PBEsol predicts that Ga7As6Sb [#119] has a volume of 23 Å³ per atom.